RuCuZn₂ (Fm3̄m), (110) facet, 4.2 Å thick film by N12 => near-Fermi-level density of states (DOS, window half-width ≈ 0.2 eV) 0.637 states/eV per atom
ZrCuGe₂ (P4/nmm), substitutional Si on the Ge site (4-fold site), 1/16 substitution by r2SCAN+SOC => near-Fermi-level density of states (DOS, window half-width ≈ 0.4 eV) 0.361 states/eV per atom
Fr₂KAlCl₆ (Fm3̄m), (110) facet, 15.0 Å thick film by PBEsol => calculated bandgap energy 4.1 eV
MgLa2P2, (100) film, about 12 Å thick (on the ordered crystal's own axes), with Sc for the outermost La by optPBE-vdW => calculated bandgap energy 0.0 eV
Au₁₂AgZn₃ (P4/mmm), neutral native Au interstitial, relative to the pure elements, supercell of 32 atoms by PBEsol => ΔEf 2.8 eV
YGe₃ (Cmcm) by PBEsol => near-Fermi-level density of states (DOS, window half-width ≈ 0.2 eV) 0.312 states/eV per atom
V₂TaNbO₈ (Cmm2), neutral Nb-on-vanadium antisite (site 2 of 2), 24 atoms per supercell by r2SCAN => near-Fermi-level density of states (DOS, window half-width ≈ 0.4 eV) 0.268 states/eV per atom, spin polarisation near the Fermi level 71.42 %, cell spin magnetic moment 8.001 μB, maximum spin magnetic moment on a single atom 2.228 μB
MnCo2Al (Fm-3m), Fe substituting for Al, 1 in 8 by PBEsol+DMFT => largest lasting magnetic moment of any d shell in the paramagnetic regime 3.243 μB, maximum equal-time d-shell moment 3.464 μB
Pt₂B (P6₃/mmc), substitutional Sc on the Pt site, 1/16 substitution by SOGGA (remark: doubtful: it includes the strain energy of another functional's geometry) => ΔE_sub -2.1 eV
Cd₃Se₂S (F222) by PBEsol (remark: doubtful: it relaxed to a cell whose proportions differ from the given one's by over 8%) => average volume per atom 27 Å^3/atom
BaMgAg (Pnma) by HSE06 => calculated bandgap energy 0.0 eV
Rh₂Pt₇ (P3̄1m), (101̄0) facet, 16.5 Å thick film by optB88-vdW => near-Fermi-level density of states (DOS, window half-width ≈ 0.2 eV) 1.923 states/eV per atom